gas-phase ion-pair formation e⁻ + TeMe(SH) → Te(SH)⁻ + CH3⁺ + e⁻ / B2GP-PLYP-D3(BJ)//ωB97X-D3(BJ) (remark: not checked against measurements) / 0 K thermochemical limit for the reaction: 9.93 eV
gas-phase dissociative electron attachment e⁻ + TeMe(SiH3) → TeMe⁻ + SiH3 / CCSD(T)//ωB97X-D3(BJ) (remark: not checked against measurements) / 0 K thermochemical limit for the reaction: 0.89 eV
ion-pair production in the gas phase (e + GeCl3(OH) → GeCl2(OH)⁺ + Cl⁻ + e) / PBE0-D3(BJ)//ωB97X-D3(BJ) (remark: not checked against measurements) / 0 K thermochemical limit for the reaction: 8.57 eV
the gas-phase dissociative ionization e⁻ + V(CF3)Cl3 → V(CF3)Cl2 + Cl⁺ + 2 e⁻ / ωB97M-V//ωB97X-D3(BJ) (remark: not checked against measurements) / 0 K thermochemical limit for the reaction: 16.13 eV
ion-pair production in the gas phase (e + SiBrI2 → SiBrI⁺ + I⁻ + e) / r2SCAN-D4//ωB97X-D3(BJ) (remark: not checked against measurements) / 0 K thermochemical limit for the reaction: 7.47 eV
gas-phase dissociative electron attachment e⁻ + OEt → MeCHO + H⁻, parent molecule: ethoxyl radical / ωB97M-V//ωB97X-D3(BJ) (remark: not checked against measurements; a structure keeps a stray imaginary mode) / 0 K thermochemical limit for the reaction: -0.04 eV
dissociative electron ionisation of an isolated IrOI2 molecule giving neutral IrOI, I⁺ and 2 outgoing electrons / B2GP-PLYP-D3(BJ)//ωB97X-D3(BJ) (remark: not checked against measurements; includes a large, rough spin-orbit shift; a ground state's spin is unsure) / 0 K thermochemical limit for the reaction: 12.79 eV
gas-phase DEA reaction CHI + e⁻ → CH⁻ + I / CCSD(T)//ωB97X-D3(BJ) (remark: not checked against measurements; a ground state's spin is unsure; spin-contaminated) / 0 K thermochemical limit for the reaction: 1.44 eV
gas-phase dissociative ionization e⁻ + Al(nPr)Cl2 → Al(nPr)Cl + Cl⁺ + 2 e⁻ / ωB97M-V//ωB97X-D3(BJ) (remark: not checked against measurements) / 0 K thermochemical limit for the reaction: 18.15 eV
gas-phase dissociative ionization e⁻ + In(tBu)2 → In(tBu) + tBu⁺ + 2 e⁻ / r2SCAN-D4//ωB97X-D3(BJ) (remark: not checked against measurements) / 0 K thermochemical limit for the reaction: 7.44 eV
the gas-phase dissociative electron attachment e⁻ + Hf(NMe2)(OH)2 → Hf(OH)2 + NMe2⁻ / ωB97M-V//ωB97X-D3(BJ) (remark: not checked against measurements) / 0 K thermochemical limit for the reaction: 3.18 eV
gas-phase dissociative ionization e⁻ + SnMe2(tBu) → SnMe2⁺ + tBu + 2 e⁻ / PBE0-D3(BJ)//ωB97X-D3(BJ) (remark: not checked against measurements) / 0 K thermochemical limit for the reaction: 8.80 eV